Simulation summary

Within MACE-MPA-0 (machine-learned potential), Cu2Ni4Pd [Cm] is found to have a bulk modulus of 166 GPa. Hf3Ti2C5 [Immm] was studied in MACE-MPA-0 (machine-learned potential), where its bulk modulus equals 253 GPa. Y6In3O2 [I4/mmm] was studied in MACE-MPA-0 (machine-learned potential), where its bulk modulus equals 57 GPa. La5Si2O12 [C2/m] was studied in MACE-MPA-0 (machine-learned potential), where its bulk modulus equals 129 GPa. Zn3Al5 [R-3m] was studied in MACE-MPA-0 (machine-learned potential), where its bulk modulus equals 71 GPa. Within r2SCAN+rVV10, PbGe3Se4 [Pm] is found to have a bulk modulus of 29 GPa. Within MACE-MPA-0 (machine-learned potential), ordered Ta0.5Nb2.5Co2Cu [I4/mmm] is found to have a bulk modulus of 163 GPa. cadmium germanium phosphide chalcopyrite was studied in SevenNet-0 (machine-learned potential), where its bulk modulus equals 61 GPa.